Calculated properties

| Formula | Symmetry | Theory | Remark | Energy relative to the I-42m ordering [meV per atom] |
|---|---|---|---|---|
| Cu2HgSnTe4 | Aem2 | r2SCAN | - | 8.893 |
| CaCu2GeTe4 | Ama2 | r2SCAN | doubtful: it includes the strain energy of another functional's geometry | 83.83 |
| In2P4SnZn | Amm2 | r2SCAN | - | 28.18 |
| CsNbO4Rb2 | Aem2 | HSE06 | doubtful: it includes the strain energy of another functional's geometry | 14.72 |
| Al2LiNaSe4 | Amm2 | LDA | doubtful: it includes the strain energy of another functional's geometry | 7.404 |
| copper cadmium tin sulfide (Cu2CdSnS4) | Ama2 | MACE-MPA-0 (machine-learned potential) | - | 78.01 |
| Li2MgS4Si | C2 | PBEsol+D3(BJ) | doubtful: it includes the strain energy of another functional's geometry | -4.900 |
| Cu2CdSiS4 | C2 | PBEsol | - | 18.56 |
| ordered Cd0.25Hg0.75S | Pc | r2SCAN | - | -0.374 |
| P4PdSn3 | Amm2 | SevenNet-l3i5 (machine-learned potential) | - | -7.387 |
| ordered Mg0.25Hg0.75Se | Pc | HSE06 | doubtful: it includes the strain energy of another functional's geometry | -0.009 |
| AsCu3Se4 | Amm2 | PET-MAD-S 1.6 (machine-learned potential) | - | 59.84 |
| As4Ga2MgSi | Aem2 | SG4 | - | 24.60 |
| Cd2InNaS4 | Amm2 | B1WC | doubtful: it includes the strain energy of another functional's geometry | 82.95 |
| Cu2ZnGeSe4 | Aem2 | PBEsol | - | 0.294 |
| Cu2ZnGeS4 | Ama2 | HSE06 | - | 2.939 |
| HgMgTe4Zn2 | Aem2 | PBE0 | doubtful: it includes the strain energy of another functional's geometry | -2.682 |
| Cd4AsSe2I | C2 | B1WC | doubtful: it includes the strain energy of another functional's geometry | -3.105 |
| In4Sb2SeSn | C2 | HSE06 | doubtful: it includes the strain energy of another functional's geometry | 8.534 |
| CuNa2S4Sb | Pmm2 | BEEF-vdW | doubtful: it includes the strain energy of another functional's geometry | 110.7 |
| Ga4Sb2SnTe | Cm | LDA | doubtful: it includes the strain energy of another functional's geometry | 26.45 |
| copper cadmium germanium selenide (Cu2CdGeSe4) | C2 | SevenNet-l3i5 (machine-learned potential) | - | 9.196 |
| BeZnPb2As4 | P1 | r2SCAN | - | 16.29 |
| CdCu2GeTe4 | P1 | LDA | doubtful: it includes the strain energy of another functional's geometry | 51.26 |
| HfMgTe4Tl2 | P42/mcm | HSE06 | doubtful: it includes the strain energy of another functional's geometry | 103.7 |
| Cu2HgSnSe4 | Amm2 | SCAN+rVV10 | doubtful: it includes the strain energy of another functional's geometry | 47.03 |
| Cl4Cu2Mg | Aem2 | PBEsol | - | 20.71 |
| AgIn2NaTe4 | Amm2 | r2SCAN | doubtful: it includes the strain energy of another functional's geometry | 5.933 |
| AlCu2GaS4 | C2 | PBEsol+D3(BJ)+U | doubtful: it includes the strain energy of another functional's geometry | -9.976 |
| AgMgSe4Zn2 | Ama2 | HSE06 | doubtful: it includes the strain energy of another functional's geometry | -17.14 |
| Ga2GeMgN4 | Pmm2 | MACE-MPA-0+D3(BJ) (machine-learned potential) | - | 64.13 |
| Hg4SSeTe2 | P1 | HSE06 | doubtful: it includes the strain energy of another functional's geometry | -4.620 |